Calculated properties

Within DFT (r2SCAN), Ca$_5$In$_2$O$_6$ (space group R$\bar{3}$m, rhombohedral) is found to have a mean atomic volume of 15.4 Å³/atom. Hf3ReOs2N (space group Fd-3m) was studied in DFT (r2SCAN), where its calculated density equals 16.91 g/cc, its energy relative to competing phases equals 67 meV/atom, its atomization energy per atom equals 7.74 eV/atom and its DOS at the Fermi level equals 0.75 per eV per atom. Mg11Zn4InS16 (space group I-42m) was studied in DFT (r2SCAN), where its largest atom-resolved magnetic moment equals 0.21 Bohr magnetons, its saturation magnetization equals 0.00 T and its energy by which FM order is favored over the best competing order equals -3 meV per magnetic atom. Within r²SCAN+rVV10, CsHf2Ge2S2 (space group I4/mmm) is found to have a mean atomic volume of 21.1 Å³/atom.